HSE06 gives the F-decorated V_N near the interface between Si3N4 and the polar GaN surfaces (5.1 Å from the Ga-face GaN (0001) interface (interface 1) into the amorphous Si3N4) (remark: one site in one model; includes a wider rearrangement of the stack; not checked against measurements) a binding energy of F referenced to interstitial F (4.7 Å into the amorphous Si3N4), Fermi energy at mid-gap of GaN, positive = bound of 1.42 eV and a fluorine binding energy relative to the interstitial 4.7 Å inside amorphous Si3N4, with the Fermi level at the GaN conduction band minimum (positive if bound) of -2.44 eV.